Calculated properties

r²SCAN run on orthorhombic B4 Fe1 W3 in Pmm2, No. 25 finished: net magnetic moment μ = 0.00 μ_B/atom
r²SCAN run on TaNiAs in Pnma finished: average Bader volume of Ta = 14.3 Å³, average Bader volume of Ni = 11.5 Å³, average Bader volume of As = 16.3 Å³